At the LDA level, the (0 1 0) face of Al₃Ni₂Co (No. 11) (6.0 Å film) shows a work function of 4.9 eV.

At the GGA-PBEsol level, the (1 0 0) face of rutile-type CrO₂ (4.4 Å film) shows a work function of 5.8 eV.